First-principles data

Formula & System & Functional & Remark & Result \\
\hline
aqueous etch step in which H2O, aided by the F⁻ ion, breaks the Si-O bond of the SiO$_2$ model cluster Si(OSiH$_3$)$_2$F-OSiH$_3$ & associative attack at 1 molar etchant, with 3 more water molecules included explicitly & LC-ωPBE-D3(BJ)/SMD//B3LYP-D4 & this method missed its lab check & Gibbs energy of the fourth intermediate relative to the separated reactants (adduct, 25 °C) 43.1 kJ/mol; Gibbs energy of the fourth transition state relative to the separated reactants (Si-O breaks, 25 °C) 50.6 kJ/mol \\
HF$_2$⁻-mediated Si–O bond scission in aqueous SiF$_3$-OGa(OH)$_2$(H$_2$O) (a molecular model of gallium silicate) & associative attack at 1 molar etchant, with 3 more water molecules included explicitly & PBE0-D3(BJ)/SMD//B3LYP-D4 & this method missed its lab check; includes the metal's uptake of water; the metal may hold too few waters; forms with a further bridge, which can be much lower, were left out & Gibbs energy of the fourth intermediate relative to the separated reactants (adduct, 25 °C) -10.7 kJ/mol; Gibbs energy of the fifth transition state relative to the separated reactants (Si-O breaks, 25 °C) -9.6 kJ/mol; Gibbs energy of the product complex relative to the separated reactants (25 °C) -23.4 kJ/mol \\
aqueous-phase scission of the hafnium–oxygen bond in Hf(OH)$_3$-OHf(OH)$_3$ (a molecular model for HfO$_2$) by H$_3$PO$_4$ & microsolvated by 2 extra waters, 1 mol/L etchant, metal binds the entering ligand first & ωB97M-V/SMD//B3LYP-D4 & this method missed its lab check; includes the metal's uptake of water; the metal may hold too few waters; forms with a further bridge, which can be much lower, were left out & Gibbs energy of the fourth intermediate relative to the separated reactants (with the bond whole and a new group other than water on the metal, 25 °C) -158.6 kJ/mol; Gibbs energy of the fifth transition state relative to the separated reactants (Hf-O breaks, 25 °C) -106.7 kJ/mol; Gibbs energy of the product complex relative to the separated reactants (25 °C) -110.8 kJ/mol \\
Si(NHSiH$_3$)(NH$_2$)$_2$-NHSiH$_3$ + H2O reaction in aqueous solution (Si–N cleavage, silicon nitride cluster model) & +3 explicit H2O, pure H2O, associative & PBE0-D3(BJ)/SMD//B3LYP-D4 & this method missed its lab check & Gibbs energy of the fourth intermediate relative to the separated reactants (adduct, 25 °C) 11.2 kJ/mol; Gibbs energy of the fifth intermediate relative to the separated reactants (adduct, 25 °C) 14.0 kJ/mol \\